formula  space group  case  theory  average Cd 3d5/2 screening shift [eV]
ordered Mg$_{0.5}$Cd$_{0.5}$Te$_{0.5}$Se$_{0.5}$  R3m  element: Cd  r2SCAN meta-GGA  0.93